Calculated properties

formula	symmetry	theory	result
ZnTi₂C	P6₃/mmc, no. 194	r²SCAN	ρ_calc 5.25 g/cm^3; E_compound − E_competing phases 62 meV per atom; E_coh 5.23 eV per atom; density of states at the Fermi level 0.51 per eV per atom
IrTi₅	C2/m, no. 12	r²SCAN	ρ_calc 7.39 g/cm^3; E_compound − E_competing phases -10 meV per atom; E_coh 5.51 eV per atom; density of states at the Fermi level 0.97 per eV per atom
Cu7Ga5	P-1	r²SCAN	ρ_calc 8.52 g/cm^3; E_compound − E_competing phases 62 meV per atom; E_coh 3.51 eV per atom; density of states at the Fermi level 0.22 per eV per atom
TiTeS	P3̄m1, no. 164	r²SCAN+rVV10	ρ_calc 5.02 g/cm^3; E_compound − E_competing phases 68 meV per atom; E_coh 4.64 eV per atom; density of states at the Fermi level 0.46 per eV per atom
NaKTe	Pnma, no. 62	r²SCAN+rVV10	ρ_calc 3.16 g/cm^3; E_compound − E_competing phases -53 meV per atom; E_coh 2.73 eV per atom
MnCu₄Se₄	I4̄2m, no. 121	r²SCAN+rVV10	ρ_calc 6.05 g/cm^3; E_compound − E_competing phases 31 meV per atom; E_coh 3.74 eV per atom; density of states at the Fermi level 0.47 per eV per atom
W₈Al₁₅NiO₄₈	P312, no. 149	HSE06	ρ_calc 6.72 g/cm^3
ordered ZnSn₀.₅Ge₀.₅N₂	Pmn2₁, no. 31	r²SCAN	ρ_calc 6.36 g/cm^3; E_compound − E_competing phases 11 meV per atom; E_coh 3.86 eV per atom